formula & case & method & r_H–Br (forming bond) [Å] & forming-bond H-Br Mayer BO \\
\hline
first-order saddle point on the gas-phase protolysis pathway from W(NH$_{2}$)$_{3}$Br$_{2}$ + NH$_{3}$ to W(NH$_{2}$)$_{4}$Br + HBr & along the doublet reaction coordinate & ωB97X-D3(BJ) & 1.54 & 0.76 \\